Computed values

Compound  System  Functional  Remark  net Bader charge of the argon atom [e]  Largest shift in position of a host atom [Å]  Glass deformation energy E_def [eV]
Ta3N5 (amorphous)  one Ar atom, most stable site in a single supercell, center 0.55 Å from the nearest unperturbed host atom, shortest guest–host distance d(Ar–N) = 2.60 Å, static  r²SCAN+rVV10  a learned potential made the glass; bonds of the glass change; counted from a lower form of the glass  -0.04  2.74  0.31